With r2SCAN+D3(BJ), we obtain for a freestanding sheet of In$_{2}$Sb$_{2}$S$_{3}$Te$_{3}$ (Pm) (1 layer) a density of states within about 0.2 eV of the Fermi level of 0.237 states/eV per atom.

Calculations on PdNi$_{2}$InSb (P3m1) with PET-OMat-S (machine-learned potential) yield a shear modulus (Hill average) of 41.87 GPa, a Young's modulus (Hill average) of 112.4 GPa, an elastic constant C11 of 180.7 GPa, an elastic constant C12 of 116.6 GPa, an elastic constant C13 of 73.24 GPa and an elastic constant C33 of 187.9 GPa.

Calculations on a (0001) slab of TaAlSi (about 11 Å thick, with In for the outermost Al) with MS0 yield a density of states within about 0.2 eV of the Fermi level of 0.474 states/eV per atom.

Calculations on neutral Cs on the K site in CsKMg$_{2}$Sb$_{2}$ (P4mm) (24-atom cell, from the pure elements) with PBEsol yield a formation energy of -0.09 eV.